Computed values

When the (21-31) facet of hexagonal Ni2Ta3Th (P6/mmm) (spin polarisation off) is calculated with r2SCAN, the surface energy is 2.09 J/m².